Computed values

At the r2SCAN+U level, monoclinic NpIn2CoO8 (space group C2/m) shows a ΔEf of -1.89 eV per atom.
According to r²SCAN, hexagonal SnPtTm (space group P-62m) (remark: metallic, and in good metals electrons carry most of the heat) has a B/G of 2.03, a longitudinal elastic wave velocity (vl) of 4.04 km/s, a S-wave velocity VS of 2.20 km/s, a Debye velocity of 2.45 km/s, a TD of 265 K and a minimal lattice thermal conductivity (k_min) of 0.62 W m⁻¹ K⁻¹.
At the r²SCAN level, Rb2Rh(NO3)5·H2O (space group P-1) shows a pressure coefficient of the band gap dE_g/dP of 33.4 meV/GPa, a calculated change in band gap per unit volumetric strain of -0.49 eV, a calculated hydrostatic deformation potential of the lowest direct gap (dE/d ln V) of -0.29 eV and a bulk modulus of 14.7 GPa.
According to r²SCAN, CrMn2GeN (space group P-4m2) has a Mn quadrupolar coupling magnitude of 60.7 MHz, a highest pure quadrupole resonance frequency of manganese of 17.9 MHz, a Ge-site Vzz of -0.47 ×10²¹ V/m², a (Vxx − Vyy)/Vzz at the Ge site of 0.00, a Ge quadrupolar coupling magnitude of 2.22 MHz and a highest pure quadrupole resonance frequency of germanium of 0.370 MHz.
At the r²SCAN level, tetragonal AlPd2MgSr (space group I-4m2) shows an Al-site Vzz of -0.14 ×10²¹ V/m², a (Vxx − Vyy)/Vzz at the Al site of 0.00, an Al quadrupolar coupling magnitude of 0.504 MHz and a highest pure quadrupole resonance frequency of aluminum of 0.151 MHz.
According to r²SCAN, YPtZn11 (space group C2/m) (remark: metallic, and in good metals electrons carry most of the heat) has a B/G of 2.22, a longitudinal elastic wave velocity (vl) of 4.46 km/s, a S-wave velocity VS of 2.37 km/s, a Debye velocity of 2.64 km/s, a TD of 317 K and a minimal lattice thermal conductivity (k_min) of 0.83 W m⁻¹ K⁻¹.
According to r²SCAN, monoclinic Ga2IrTi3 (space group C2/c) has a ρλ product along the least favorable axis of 23.3 ×10⁻¹⁶ Ω m².
At the r2SCAN+rVV10 level, trigonal TcTlRbCl6 (space group P-31c) shows a NN Tc–Cl separation of 2.36 Å, a NN Tl–Cl separation of 3.17 Å and a NN Rb–Cl separation of 3.28 Å.
According to r²SCAN, orthorhombic Al6Zn5Ag (space group Cmmm) has a number of electrons in occupied 4d states per Ag atom of 9.7, a normalized first moment of the occupied Ag 4d projected density of states about EF of -6.03 eV, a number of electrons in occupied 3d states per Zn atom of 9.9, a normalized first moment of the occupied Zn 3d projected density of states about EF of -7.97 eV, a number of electrons in occupied 3p states per Al atom of 2.7 and a normalized first moment of the occupied Al 3p projected density of states about EF of -4.41 eV.
At the r²SCAN level, trigonal zinc antimonate (space group P-31m) shows a NN Sb–O separation of 1.99 Å and a NN Zn–O separation of 2.17 Å.
At the r²SCAN level, TlUO3F (space group P21/m) shows an average net Bader charge per Tl atom of 0.86 e, an average net Bader charge per U atom of 3.07 e, an average net Bader charge per O atom of -1.05 e and an average net Bader charge per F atom of -0.77 e.
At the r²SCAN level, cubic Zn4Pd4Sr3 (space group I-43m) shows a ΔEf of -0.54 eV per atom.
According to r²SCAN, orthorhombic ZrHf2N4 (space group Cmcm) has a mean atoms-in-molecules (AIM) basin volume for Hf of 10.2 Å³, a mean atoms-in-molecules (AIM) basin volume for Zr of 11.0 Å³ and a mean atoms-in-molecules (AIM) basin volume for N of 13.1 Å³.
At the r²SCAN level, rhombohedral ZnPtPdBa (space group R3m) shows a DOS(EF) of 0.39 per eV per atom.
At the r²SCAN level, rhombohedral Y6CmO12 (space group R-3) shows an energy above the ground-state hull of 14 meV atom⁻¹, a cohesive energy of the solid of 6.82 eV per atom, a crystallographic density Dx of 6.08 g/cm³, a M_tot of 4 μB per formula unit and an E_form (SOC) of -3.554 eV per atom.
At the r²SCAN level, tetragonal Pt2PdCo (space group P4/mmm) shows a ΔEf of -0.13 eV per atom.
According to r²SCAN, tetragonal InPt2LaSi (space group P4/nmm) has an In quadrupolar coupling magnitude of 100 MHz, a highest pure quadrupole resonance frequency of indium of 16.7 MHz, a Si-site Vzz of -1.43 ×10²¹ V/m² and a (Vxx − Vyy)/Vzz at the Si site of 0.00.
At the r2SCAN+rVV10 level, triclinic Na4Si2Te5 (space group P-1) shows a number of electrons in occupied 3p states per Si atom of 2.5, a number of electrons in occupied 5s states per Te atom of 1.8, a centre of gravity of the occupied Te 5s states with respect to the top of the valence band of -10.35 eV, a number of electrons in occupied 5p states per Te atom of 4.7 and a centre of gravity of the occupied Te 5p states with respect to the top of the valence band of -1.68 eV.
At the r²SCAN level, orthorhombic ZnRu6V5 (space group Cmmm) shows a Zn-site Vzz of 0.46 ×10²¹ V/m², a (Vxx − Vyy)/Vzz at the Zn site of 0.91, a Zn quadrupolar coupling magnitude of 1.35 MHz and a highest pure quadrupole resonance frequency of zinc of 0.363 MHz.
According to r²SCAN, tetragonal Mo5W4Ta (space group P4/mmm) (remark: metallic, and in good metals electrons carry most of the heat) has a B/G of 2.11, a longitudinal elastic wave velocity (vl) of 5.65 km/s, a S-wave velocity VS of 3.05 km/s, a Debye velocity of 3.40 km/s, a TD of 402 K and a minimal lattice thermal conductivity (k_min) of 1.0 W m⁻¹ K⁻¹.
According to r²SCAN, orthorhombic K2SnCl4·H2O (space group Pnma) has a pressure coefficient of the band gap dE_g/dP of -110 meV/GPa, a calculated change in band gap per unit volumetric strain of 1.39 eV and a bulk modulus of 12.6 GPa.
At the r2SCAN+U+rVV10 level, TiBr3 (space group P-1) shows an average on-site plus induced spin moment μs per Ti of 1 Bohr magnetons.
According to r²SCAN, orthorhombic Sn4Pt4Sc3 (space group Immm) has an unscreened Drude plasma frequency ħω_p of 2.63 eV, a lowest principal unscreened plasma frequency of 1.91 eV, a first (lowest) plasmon energy of 14.58 eV, an opaque-surface solar absorptance α_sol of 49 %, a luminous transmittance of a 10 nm thick film of 24 % and a spectral extent of optical hyperbolicity of 0.00 eV.
At the r²SCAN level, orthorhombic NbSc3N4 (space group Cmmm) shows an elastic modulus c11 of 475 GPa, an elastic modulus c12 of 118 GPa, an elastic modulus c13 of 136 GPa, an elastic modulus c22 of 503 GPa, an elastic modulus c23 of 110 GPa and an elastic modulus c33 of 477 GPa.